Simulation summary

Compound  Symmetry  Case  Method  Remark  Result
Nb2Ti4CN5  #164  -  MACE-MPA-0 (machine-learned potential)  without LO-TO splitting  highest phonon wavenumber at q = 0 (without LO–TO splitting) 649 cm^-1
ordered ZrSe0.5Te1.5  #156  fixed Mo2SeTe3 cell  PBE+D3(BJ)  -  average nearest-neighbor distance ⟨d_NN⟩ 2.781 Å; avg. NN distance at the Zr site (6 neighbors) 2.805 Å
Al4PAs3  I-42m  -  PBE+D3(BJ)  without LO-TO splitting  highest phonon wavenumber at q = 0 (without LO–TO splitting) 413 cm^-1
ordered Hf0.5Zr0.5C  #123  -  PBE  -  product of resistivity and electron mean free path in the ab plane 31.89 10⁻¹⁶ Ω m²; ρ_0λ along c 28.74 10⁻¹⁶ Ω m²; Poisson's ratio (Voigt–Reuss–Hill average) 0.202; longitudinal acoustic velocity (polycrystalline average) 6.953 km/s; transverse wave speed c_T in a polycrystalline solid 4.248 km/s; Debye temperature from elastic constants 597.0 K
MoNbAs2  #187  +1.2% [1-100]/[11-20] shear strain  PBE+SOC  -  calculated energy gap 0.00 eV
η-Sn4Au  #68  biaxial ε_∥ = +1.5%, (010) plane  PBEsol  -  mean density of states in a window of roughly ±0.2 eV centred on E_F 0.451 states/eV per atom; strain energy 2.309 meV/atom; avg. in-plane stress (+ = tension) 1.031 GPa
double perovskite YNaCs2Cl6  -  at a pressure of 1.5 GPa  PBEsol  -  calculated minimum direct energy gap 5.016 eV
Ta2LiAgS6  #65  at a pressure of 1.5 GPa  r²SCAN  -  lattice parameter a 9.122 Å; b lattice parameter 9.140 Å; c-axis lattice parameter 4.735 Å; ρ 5.628 g/cm^3; average nearest-neighbor distance ⟨d_NN⟩ 2.474 Å; distance from tantalum to the closest atom in its first coordination shell 2.368 Å
ZrSi2O6  C222  -1% uniaxial strain along [100]  rigid-ion Morse (force field)  -  strain energy 0.519 meV/atom; uniaxial stress (+ tensile, − compressive) -0.928 GPa
SnHgSTe  R3m  -  PBE  -  mean atomic volume 36.8 Å3/atom
Ti2NiAl5  P2  -  LDA  -  mean atomic volume 14.6 Å3/atom
SnHfSr2O6  #123  -  PBE  doubtful  hole conductivity effective mass (directional harmonic mean) 1.354 mₑ